{"formula": "InGaZnO4 (space group R3m) doped with 1.4×10²¹ cm⁻³ Ta on 11.1% of the Zn sites", "case": "Ga and Zn on separate crystal planes, periodically arranged neutral dopants, cell fixed to the undoped r2SCAN one, site point group m, spin-orbit interaction omitted", "xc": "LAK on r²SCAN geometries", "remark": "not checked against measurements; another form is close in energy, and other methods may prefer it", "centroid of the lowest majority-spin Ta d-derived conduction-band level above the VBM [eV]": 3.40, "bottom of the lowest majority-spin Ta d level in the conduction band, above the valence band edge [eV]": 3.38, "top of the lowest spin-majority Ta d-derived band in the CB, measured from the VBM [eV]": 3.42, "electron occupancy of the lowest spin-up (majority) Ta d level in the conduction band [%]": 100, "Ta-projected weight of the lowest spin-majority Ta d state in the conduction band [%]": 74}